First-principles data

Compound	Symmetry	System	Functional	Remark	Result
IrLaO3	Pnma	-	r2SCAN meta-GGA	-	enthalpy of formation -2.23 eV per atom
NbSn16Ca7O32	Cm	-	r2SCANh	-	calculated energy gap 1.32 eV
rutile titania	P42/mnm	Co_{i}	r2SCAN meta-GGA	may include the filling of a band	interstitial cobalt binding energy -1.63 eV
Sc6GeS5	C2/m	-	r2SCAN meta-GGA	-	V/N 18.3 Å³ per atom